NaInGe2O6 (C2/c) by DFT-r2SCAN (remark: no self-trapped carrier was found) => electron self-trapping energy 0.00 eV
As2Se3 (C2/m) by r2SCAN+rVV10 => density 5.31 g/cm³, energy above competing phases 14 meV/atom, cohesive energy 2.97 eV/atom [observed: As2Se3 (amorphous, glass): density = 4.69 g/cm³; As2Se3 (phase not stated): cohesive energy = 2.93 eV per atom (heats of formation)]
Ni2PtSi4(10-11) slab (R-3m, no. 166), without spin polarization by DFT-r2SCAN => work function 4.90 eV
Gd24InGa7O48 (Cm, no. 8) by DFT-r2SCAN => bulk modulus 144 GPa
ZrNiGe (Pnma), (210) surface by the study of adsorption in HSE06 (starting from r2SCAN's structures) => adsorption energy of OH by HSE06 -1.147 eV
MgCd2ZnTe4(110) slab (I-4, no. 82) by the study of adsorption in HSE06 (starting from r2SCAN's structures) => adsorption energy of CO by HSE06 -0.38 eV
BaAu3Bi3(0001) slab (P63/m, no. 176) by DFT-r2SCAN => work function 3.67 eV
Nb6IrGa(321) slab (Pm-3, no. 200) by DFT-r2SCAN => work function 3.88 eV
Rb4ThO4(101) slab (C2/m, no. 12) by DFT-r2SCAN => surface energy 0.19 J/m²
MgSbF5 (Pnma) by DFT-HSE06 => volume 15.0 Å³ per atom
Mo2Si (I4/mcm) by DFT-PBEsol => shear modulus 125 GPa, Young's modulus 323 GPa
Cu2ZnIn2S5 (Cm, no. 8), vanadium replacing In by the study of a defect (r2SCAN, along one configuration coordinate) => width of the defect's emission band at half its height, at 300 K 0.19 eV